At the LDA level, MnTa19Nb4S16 (Pm, monoclinic) shows a formation energy of -0.8 eV/atom.
According to r2SCAN+rVV10, PtAu2O5 (P2_1/m, monoclinic) has a formation energy of -0.3 eV/atom.
According to r2SCAN+rVV10, Hf3P2S3 (P2/m, monoclinic) has a density of 6.70 g/cm³, an energy above competing phases of 95 meV/atom, a cohesive energy of 6.04 eV/atom and a states at Fermi level of 0.11 per eV per atom.
According to r2SCAN+U+rVV10, SnVF4 (Pna21) has a volume of 14 Å³/atom.
At the r2SCAN+U level, gamma-Ti3O5 (C2/c) shows a lead of the best altermagnetic order over the best other of -18.7 meV per magnetic atom.
According to r2SCAN, Ti2Ga2N (R-3m, rhombohedral) has a volume of 14 Å³/atom.
At the r2SCAN+rVV10 level, La2AlSe5 (Cm, monoclinic) shows a density of 5.35 g/cm³, an energy above competing phases of 19 meV/atom and a cohesive energy of 5.02 eV/atom.
According to HSE06, Zn2PN3 (Cc, monoclinic) has a calculated least direct gap of 4.25 eV.
At the r2SCAN+U level, LiMn2O3 (P-1) shows a formation energy of -2.1 eV/atom.
At the PBEsol level, Sr3NiPd8(10-11) surface (P-6m2, hexagonal) shows a surface energy of 1.3 J/m2.
At the r2SCAN+DMFT at 600 K with a fixed double counting, paramagnetic level, Fe5Pt2 (C2/m, monoclinic) (double counting: fixed, bands: r2scan, kelvin: 600) shows a paramagnet's gap by DMFT of 0.0 eV, a paramagnet's largest lasting local moment along one axis by DMFT of 2.38 μB and a largest instantaneous local moment along one axis by DMFT of 2.67 μB.
According to r2SCAN+U, DyCrO3 (R3c) (remark: 4f moments left out) has a largest atomic moment of 2.37 μB, a magnetisation of 0.00 T and a lead of parallel spins over the best other order of -31 meV per magnetic atom. In experiments on DyCrO3 (orthorhombic perovskite, Pnma), the ordered moment is 9.6 μB (for Dy, neutron diffraction).
According to r2SCAN, YMn3O5 (P3m1, trigonal) has a formation energy of -2.5 eV/atom.
According to r2SCAN, Au2Al3Si5 (I-42m, tetragonal) has a formation energy of 0.1 eV/atom.
According to r2SCAN+rVV10, LaNi2Ag3Sb4 (Cm, monoclinic) (ISPIN = 1) has a density of 8.37 g/cm³, a cohesive energy of 3.77 eV/atom and a states at Fermi level of 0.434 per eV per atom.
At the the Wannier-Mott model (on r2SCAN's masses and permittivity) level, Be15SiB2C6 (P-4m2) (remark: by the Wannier-Mott model) shows a calculated binding energy of the exciton that the optical gap counts of 0.04 eV.
At the PBEsol level, Sc2Fe3Ru (P6_3/mmc, hexagonal) shows a formation energy of -0.3 eV/atom.
At the r2SCAN+U level, Ba2VO4 (I4/mmm, tetragonal) shows a magnetic moment of 0.0 μB/atom.
At the r2SCAN level, Mn2Co3Si (Cmmm, orthorhombic) shows a density of 7.81 g/cm³, an energy above competing phases of 58 meV/atom, a cohesive energy of 4.55 eV/atom and a states at Fermi level of 0.41 per eV per atom.
At the r2SCAN level, HfMo2O5 (C2/c, monoclinic) shows a density of 8.12 g/cm³, an energy above competing phases of 93 meV/atom and a cohesive energy of 6.50 eV/atom.
At the r2SCAN level, BaBiSnF7 (Pca2_1, orthorhombic) shows a density of 5.97 g/cm³, an energy above competing phases of 12 meV/atom and a cohesive energy of 4.41 eV/atom.
According to r2SCAN, Mn2NiSn (F-43m) has a formation energy of -0.1 eV/atom.
At the r2SCAN+rVV10 level, W3S7 (C2) shows a volume of 20 Å³/atom.
At the r2SCAN level, Cu3ScO3 (P2/c, monoclinic) shows a volume of 12 Å³/atom.
According to r2SCAN+U, CoMnF6 (P-1) has a volume of 12 Å³/atom.
According to r2SCANh, LiMgAl7P8 (F-43m, cubic) has a magnetic moment of 0.0 μB/atom.
At the r2SCAN level, Lu3MgZrN5 (Cm, monoclinic) shows a bulk modulus of 184 GPa.
At the HSE06 level, zinc-blende AgBr shows a calculated least direct gap of 2.43 eV. In the lab, AgBr (phase not stated) shows a smallest direct gap of 4.44 eV (4.2 K, exciton peak plus binding energy, optical absorption).
According to r2SCAN, Y2AgCuO4 (P-4m2, tetragonal) has a largest atomic moment of 0.48 μB, a magnetisation of 0.00 T, a size of the spin polarisation at Fermi level of 0.00 % and a lead of parallel spins over the best other order of -39 meV per magnetic atom.
According to r2SCAN+U, Mg3Ti3O8 (C2/c) has a volume of 11 Å³/atom.
According to r2SCAN+rVV10, Ni2CdPb (Fm-3m, cubic) has a shear modulus of 33 GPa and a Young's modulus of 90 GPa.
At the r2SCAN level, ThMn4Sb12 (Im-3, cubic) shows a shear modulus of 28 GPa and a Young's modulus of 69 GPa.